DFT results

## amorphous InGaZnO4 of low density (5.24 g/cm³), Zn atom (neighbours O at 1.94, 1.96, 1.99 and 2.12 Å; nearest metal Zn at 3.07 Å; 2.71 Å from the defect) at interstitial H (charge +1; as a hydroxyl; nearest metals In at 2.6 Å, Zn at 2.7 Å, Zn at 2.7 Å, Zn at 2.7 Å and Ga at 3.3 Å)
r²SCAN ΔSCF results
remark: not checked against measurements; a learned potential made the glass; without the cell's charged background, about 0.2 eV higher per unit of positive charge
core-level Zn 2p binding-energy shift (relative to its element's mean in the defect-free film): 0.14 eV